First-principles data

At the r²SCAN level, Cu2AlBS4 (I-4) shows a Frohlich mass (hole) of 1.3 m0 and an electron Fröhlich mass of 0.48 m0. According to r²SCAN, HfGeTe4 (Cmc21) has a Frohlich mass (hole) of 0.42 m0 and an electron Fröhlich mass of 0.36 m0. According to r²SCAN, Cu2CdSiTe2Se2 (Fmm2) has a Frohlich mass (hole) of 0.53 m0 and an electron Fröhlich mass of 0.11 m0. At the r²SCAN level, MgMoN2 (P63/mmc) shows a Frohlich mass (hole) of 0.46 m0 and an electron Fröhlich mass of 0.92 m0. According to r²SCAN, double perovskite Ba2YSbO6 (Fm-3m) has a Frohlich mass (hole) of 1.9 m0 and an electron Fröhlich mass of 0.44 m0. At the r²SCAN level, GaAl3As4 (P-43m) shows a Frohlich mass (hole) of 0.55 m0 and an electron Fröhlich mass of 0.16 m0. At the r²SCAN level, lithium hexafluorohafnate (P-31m) shows a Frohlich mass (hole) of 5.5 m0 and an electron Fröhlich mass of 5.4 m0. At the r²SCAN level, BaCu2Te2 (Pnma) shows a Frohlich mass (hole) of 0.48 m0 and an electron Fröhlich mass of 0.71 m0. According to r²SCAN, orthorhombic ZnGeN2 (Pna21) has a Frohlich mass (hole) of 1.6 m0 and an electron Fröhlich mass of 0.20 m0. According to r²SCAN, 2H-silicon carbide (P63mc) has a Frohlich mass (hole) of 1.1 m0 and an electron Fröhlich mass of 0.36 m0. At the r²SCAN level, double perovskite La2ZnPtO6 shows a Frohlich mass (hole) of 2.0 m0 and an electron Fröhlich mass of 1.2 m0. At the r²SCAN level, β-indium monoselenide shows a Frohlich mass (hole) of 0.46 m0 and an electron Fröhlich mass of 0.12 m0. At the r²SCAN level, Mo2SeS3 (P3m1) shows a Frohlich mass (hole) of 0.83 m0 and an electron Fröhlich mass of 0.91 m0. At the r²SCAN level, beta-strontium orthosilicate shows a Frohlich mass (hole) of 3.2 m0 and an electron Fröhlich mass of 0.44 m0. At the r²SCAN level, Mg2Si (Fm-3m) shows a Frohlich mass (hole) of 0.52 m0 and an electron Fröhlich mass of 0.28 m0. According to r²SCAN, ordered Hf0.5Zr0.5O2 (P-4m2) has a Frohlich mass (hole) of 1.8 m0 and an electron Fröhlich mass of 1.0 m0. According to r²SCAN, BaSi2O5 (Pnma) has a Frohlich mass (hole) of 4.5 m0 and an electron Fröhlich mass of 0.48 m0. At the r²SCAN level, beta-zinc diphosphide shows a Frohlich mass (hole) of 0.67 m0 and an electron Fröhlich mass of 0.37 m0. At the r²SCAN level, kesterite CZTS shows a Frohlich mass (hole) of 0.67 m0 and an electron Fröhlich mass of 0.12 m0. At the r²SCAN level, Lu4Zr3O12 (P1) shows a Frohlich mass (hole) of 9.5 m0 and an electron Fröhlich mass of 5.1 m0. According to r²SCAN, ordered AgCd0.5Zn1.5GaS4 (P1) has a Frohlich mass (hole) of 1.1 m0 and an electron Fröhlich mass of 0.19 m0. At the r²SCAN level, zinc-blende InP (F-43m) shows a Frohlich mass (hole) of 0.46 m0 and an electron Fröhlich mass of 0.080 m0. At the r²SCAN level, Ag2CdSnS4 (Pmn21) shows a Frohlich mass (hole) of 0.81 m0 and an electron Fröhlich mass of 0.14 m0. According to r²SCAN, Ca3MoO6 (R-3) has a Frohlich mass (hole) of 7.2 m0 and an electron Fröhlich mass of 2.3 m0.